reaction Ir(hfac)(CO)2* → Ir(CO)2* + hfac* on Ir(111) precovered with 5.6 CO per nm², 1.61 nm² cell, hfac: hexafluoroacetylacetonate by rev-vdW-DF2 (remark: DFT didn't follow the whole path) → Ir-O bond length in the transition state (breaking bond) 2.87 Å, ν‡ (magnitude of the imaginary frequency, fixed slab) 34 cm⁻¹, Q_ads^TS (Bader, net) -0.78 e, ZPE difference between transition state and initial state -0.03 eV